Computed values

[MVS] CoSnF6 in R-3: magnetization M = 0.4 μB per atom
[PBEsol+SOC] sodium vanadium iodide NaVI3 in P6_3/mmc (remark: not the ground state): magnetization M = 0.6 μB per atom
[TASK] Re2SSeTe2 in R3m: magnetization M = 0.3 μB per atom
[SOGGA11] NiGaP in F-43m, on the lattice of NiAlP: magnetization M = 0.0 μB per atom